Calculated properties

1. CH2NH2* → CHNH2* + H*, Al/Cu-terminated θ-CuAl2(101): r2SCAN+rVV10//rev-vdW-DF2 (remark: the same calculation in rev-vdW-DF2 missed its lab check) activation barrier from the adsorbed reactant 1.26 eV
2. amorphous oxide of In and Ga in the atomic ratio 1:1, O atom (bonded to 1 In and 3 Ga; 2.93 Å from the defect) at an O vacancy with one H 3.3 Å away (charge -1; as H on metal; the missing O was bonded to 1 In and 2 Ga; the metals nearest to the vacant site are In at 1.5 Å, Ga at 1.7 Å, Ga at 2.7 Å, Ga at 3.5 Å and In at 3.7 Å): HSE06 on r2SCAN geometries (remark: such values missed their lab check; a learned potential made the glass; metals trap two of the electrons, and in HSE06 such forms are almost never as stable as charge +1) quadrupole coupling C_Q of ¹⁷O 2.46 MHz
3. WSSe bilayer in the midpoint stacking of AbA BcB and AbA CaC, layers Se-W-S (lower) and S-W-Se (upper) counted from the bottom, strain: +4% biaxial, stacking order: bottom → top, anions: uppercase: r2SCAN+rVV10 (remark: not checked against measurements) energy relative to AbA BcB stacking 17.41 meV per unit cell, interlayer spacing between the facing atomic planes 3.154 Å
4. osmium monosilicide (OsSi) (#221), freestanding 1.78-nm-thick (111)-oriented thin film, 21 atomic layers thick, Si-terminated top and bottom, current in the [1-21] direction at 300 K: PBEsol on rescaled r2SCAN geometries (remark: not checked against measurements) ballistic conductance per width (Fermi level shifted by -0.2 eV) 13.3 G₀/nm, ballistic conductance per width (Fermi level shifted by -0.1 eV) 12.9 G₀/nm, ballistic conductance per width (Fermi level shifted by +0.1 eV) 9.42 G₀/nm, ballistic conductance per width (Fermi level shifted by +0.2 eV) 8.63 G₀/nm
5. tetragonal germania, niobium substitutional on germanium: DD-RSH-CAM (remark: a further charge may be stable; this method missed its lab check) highest stable charge 1 e, lowest stable charge 0.00 e
6. interstitial of Si within the atomic layer of free-standing single-layer WSi2N4: dielectric-dependent range-separated hybrid r2SCAN (remark: the same atoms are lower as another defect; such values missed their lab check) transition level above valence band (+1/0) 0.96 eV, transition level below conduction band (+1/0) 2.30 eV, transition level relative to the vacuum level (+1/0) -4.84 eV, transition level above valence band (0/-1) 2.82 eV, transition level below conduction band (0/-1) 0.44 eV, transition level relative to the vacuum level (0/-1) -2.97 eV
7. clean Al(111) single-crystal surface, ordered monolayer of the carboxylic acid C13H10O2 (R-COOH → RCOO* + ½ H2, R = biphenyl-4-yl), 1-molecule cell, 3.63 molecules/nm²: BEEF-vdW on rev-vdW-DF2 geometries (remark: not checked against measurements; a thicker slab binds a little more weakly) reaction energy per molecule (from the uncoated surface and the gas, negative if favourable) -2.08 eV
8. Ga7AlAs8 (#216), calcium substitutional on gallium, ordered-alloy host, Wyckoff position 24g, coordinated by 4 As atoms (mean bond length 2.46 Å): HSE06 (remark: not checked against measurements) highest stable charge 0.00 e, lowest stable charge -1 e
9. the reaction SiBrCH3* → SiCH3* + Br* on Si/Ti-terminated C54-TiSi2(131) (axes a < b < c): optB88-vdW//rev-vdW-DF2 (remark: the same calculation in rev-vdW-DF2 missed its lab check) activation barrier from the adsorbed reactant 0.03 eV
10. surface step Zn(C2H5)(acac)* → Zn(C2H5)* + acac* on the Pt(111) surface, acac: acetylacetonate: rev-vdW-DF2 (remark: this method missed its lab check; a bond is so stretched that an adsorbate may be little more than its pieces; a pose with a barely broken bond is lower) activation barrier from the adsorbed reactant 0.63 eV
11. clean Ta(110) single-crystal surface, ordered monolayer of the carboxylic acid C7H6O2 (R-COOH → RCOO* + ½ H2, R = phenyl), 2-molecule cell, 5.21 molecules/nm²: BEEF-vdW on rev-vdW-DF2 geometries (remark: this kind of calculation missed its lab check; such changes were mostly too negative; a carboxylate has bent over, and binds through its carbon too) change in work function on coating -1.18 eV
12. rutile GeO2 (P42/mnm) with Nb on 6.25% of the Ge sites (2.2×10²¹ cm⁻³), periodic array of neutral dopants, at the undoped r2SCAN lattice, no spin-orbit coupling: LAK on r2SCAN geometries (remark: not checked against measurements) shift of the valence band edge on doping (aligned at the host's cores) -0.032 eV, spectral weight kept by the valence band edge 99 %, share of the valence band edge on Nb 0.1 %, spin splitting of the valence band edge (minority minus majority) -0.002 eV, shift of the conduction band edge on doping (aligned at the host's cores) 0.303 eV, spectral weight kept by the conduction band edge 90 %